{"formula": "Pb(111) on NbSi2(0001) (C40 structure)", "xc": "r²SCAN+rVV10", "separation work [J/m^2]": 1.70, "W_ad (capped at 2γ_metal) [J/m^2]": 0.93, "equilibrium contact angle [°]": 0, "film–substrate separation [Å]": 2.48}
{"formula": "Ag (111)/B2O3 (01−11) interface", "xc": "r²SCAN+rVV10 with HSE06 band edges", "electron Schottky barrier [eV]": 2.99}
{"formula": "Mg substituting for Ge or Si at the Si/Si0.75Ge0.25(001) interface", "case": "2D concentration of 1.66×10¹⁴ atoms per cm²", "xc": "HSE06", "remark": "the alloy is an ordered stand-in", "ΔE_seg (Si0.75Ge0.25 bulk → interface) [eV]": -0.06, "segregation energy from bulk Si [eV]": -0.28, "energy to move the impurity from the Si0.75Ge0.25 interior to the silicon interior [eV]": 0.23}
{"formula": "PdGa5 in contact with β-Ga2O3 (100)", "xc": "r²SCAN with HSE06 band edges", "remark": "this method failed its lab check", "electron Schottky barrier [eV]": 0.26, "hole Schottky barrier [eV]": 3.93}
{"formula": "amorphous B0.6Zn0.4O0.79N0.34 on Si", "xc": "r2SCAN", "remark": "a learned potential made the glass; this method failed its lab check", "density of the insulating layer [g/cm³]": 3.165, "optical dielectric constant of the insulator": 2.971}
{"formula": "Immm CsO(010) on P6322 BaAl2O4(0001)", "xc": "r²SCAN+rVV10 with HSE06 band edges", "barrier height for holes going from CsO to BaAl2O4 [eV]": 2.74, "barrier height for electrons going from BaAl2O4 to CsO [eV]": 0.34}
{"formula": "LaPb3 in contact with GaAs (001)", "xc": "r²SCAN with HSE06 band edges", "remark": "this method failed its lab check", "electron Schottky barrier [eV]": 0.31, "hole Schottky barrier [eV]": 0.91}
{"formula": "ZrSi2 on Si(110), with segregated Pd", "xc": "r2SCAN", "energy per unit interface area [J/m^2]": 0.81}
{"formula": "Fm-3m HfO2 (110)/P-4m2 Ga2AsP (100) [zincblende (110)] interface", "xc": "r²SCAN+rVV10", "ideal work of separation (W_sep) [J/m^2]": 0.87, "smallest cross-interface atomic separation [Å]": 1.87, "interface dipole [eV]": -0.74}
{"formula": "interface of MgSTe (6.25% Te) with ZnSSe (37.5% Se), coherently strained to (001)-oriented GaAs", "xc": "HSE06 + SOC", "barrier height for electrons going from MgS0.9375Te0.0625 to ZnS0.625Se0.375 [eV]": -0.416, "barrier height for holes going from MgS0.9375Te0.0625 to ZnS0.625Se0.375 [eV]": -0.570, "theoretical band gap E_g of MgS0.9375Te0.0625 [eV]": 3.631, "theoretical band gap E_g of ZnS0.625Se0.375 [eV]": 2.644}
{"formula": "I4/mcm V5Si3 (110)/I4_1/amd GdVO4 (100) contact", "xc": "r²SCAN+rVV10 with HSE06 band edges", "remark": "this method failed a lab check: a barrier's change between two metals on one substrate; 4f levels left out", "electron Schottky barrier [eV]": 0.41, "hole Schottky barrier [eV]": 4.05}
{"formula": "P63mc CdSe(11-20) on I41/a AgTcO4(112)", "xc": "r²SCAN+rVV10 with HSE06 band edges", "barrier height for holes going from CdSe to AgTcO4 [eV]": 1.46, "barrier height for electrons going from AgTcO4 to CdSe [eV]": 0.40}
{"formula": "P-4m2 InGaSb2 (112) [zincblende (110)]/F-43m CdSe (110) heterointerface, fit 2", "xc": "HSE06", "remark": "not checked against measurements", "barrier height for holes going from InGaSb2 to CdSe [eV]": 1.57, "barrier height for electrons going from CdSe to InGaSb2 [eV]": 0.29}
{"formula": "HfIr3 on AlSb(001)", "xc": "r²SCAN with HSE06 band edges", "remark": "this method failed its lab check", "electron Schottky barrier [eV]": 1.12, "hole Schottky barrier [eV]": 0.45}
{"formula": "monolayer MoSe2 on Cr(110)", "xc": "r²SCAN+rVV10 with HSE06 band edges", "remark": "this method failed a lab check: a barrier's change between two contacts, against spectra", "electron Schottky barrier [eV]": 0.809, "hole Schottky barrier [eV]": 0.996}
{"formula": "CuZn in contact with BAs (001)", "xc": "r²SCAN with HSE06 band edges", "remark": "this method failed its lab check", "electron Schottky barrier [eV]": 1.33, "hole Schottky barrier [eV]": 0.43}